Computed values

With HSE06, we obtain for MgZnMo2As4 (P-3m1) a calculated band gap of 0.0 eV.
With CAM-B3LYP, we obtain for In2PSb (Pmc21) a calculated band gap of 2.7 eV.
Calculations on monoclinic SbGa3Se4Te2 (Cm) with evGW0@r2SCAN yield a calculated band gap of 1.5 eV.
Calculations on CSe2 (Cmce) with HSE06+D3 yield a calculated band gap of 3.2 eV.
With HSE06, we obtain for tetragonal Ba2InBiO6 (P4/mmm) (P4/mmm-ordered, unlike-pair fraction 67%) a calculated band gap of 0.4 eV.
With r2SCAN, we obtain for orthorhombic BeHgCuS3 (Imm2) a calculated band gap of 0.0 eV.
With HSEsol, we obtain for SiCl3 (R-3) a calculated band gap of 6.3 eV.
Calculations on cubic La2CdS4 (Fd-3m) with HSE06 yield a calculated band gap of 1.9 eV. Experimentally, La2CdS4 (Th3P4 type, I-43d) has a band gap of 2.6 eV.
Calculations on Sr3IrO6 (Fm-3m) with TPSS yield a calculated band gap of 0.0 eV.
With HSE06, we obtain for rhombohedral MgZr2Pt4Zn (R3m) (R3m-ordered, unlike-pair fraction 25%) a calculated band gap of 0.0 eV.
With WC, we obtain for monoclinic HfSi4C4Sn (Cm) a calculated band gap of 0.0 eV.
Calculations on tetragonal RbCuWO4 (I-4) with DD-r2SCANH yield a calculated band gap of 4.3 eV.